Simulation summary

Crystal & Symmetry & System & Theory & Remark & Result & observed \\
\hline
SiO2 & C2/c & - & r2SCAN & - & lattice constant a 8.933 Å; lattice constant b 4.857 Å; lattice constant c 8.684 Å; density 2.298 g/cm³; mean distance to the nearest neighbour 1.608 Å; β of the conventional cell 112.8 ° & SiO2 (hexagonal quartz-like): density 2.65 g/cm³ \\
Ag2CO3 & C2/m & on the lattice of Na2CO3 & PBE & without LO-TO splitting & highest zone-center phonon frequency 1376 cm-1 & - \\
Ga6InAlN8 & P-42m & - & PET-OMAD-S (machine-learned potential) & - & volume 11.7 Å³/atom & - \\
WMoO6 & P4/nmm & -0.5% biaxial strain in the (110) plane & PBEsol & - & energy relative to the unstrained cell 0.616 meV/atom; mean in-plane stress, positive in tension -2.001 GPa & - \\
Ba4BiSb & I4mm & -0.8% biaxial strain in the (001) plane & LDA & - & volume 39.6 Å³/atom & - \\
MgZnSnO4 & Imma & at 3 GPa & PBEsol & - & longest distance from Zn to its first shell of neighbours 2.159 Å; change in volume -1.942 % & - \\
CoNiF4 & Cmmm & +3.6% biaxial strain in the (001) plane & PBE0 & - & net magnetic moment 0.17 μB/atom & - \\
LaLuTi2O6 & I-42m & - & SevenNet-0 (machine-learned potential) & without LO-TO splitting & highest zone-center phonon frequency 608 cm-1 & - \\
TaNb2P3 & Immm & - & PBE & - & density 7.789 g/cm³; mean distance to the nearest neighbour 2.497 Å; lattice constant a 3.581 Å; lattice constant b 5.057 Å; lattice constant c 10.82 Å; mean distance from the P site to its 6 nearest neighbours 2.539 Å & - \\
Li2PtZn & P4/mmm & - & PBEsol & - & density of states within about 0.2 eV of the Fermi level 0.367 states/eV per atom & - \\
Sb3O7F & Cmmm & +1% biaxial strain in the (010) plane & PBEsol & - & computed band gap 0.00 eV & - \\
hexagonal Ta5Si3 & - & - & PBEsol & - & density 13.00 g/cm³; mean distance to the nearest neighbour 2.592 Å; lattice constant a 7.472 Å; lattice constant c 5.227 Å; mean distance from the Ta site to its first shell of neighbours 2.918 Å & density 13060 kg/m³ (hexagonal), a = 7.459, c = 5.215 Å (Mn5Si3 type) \\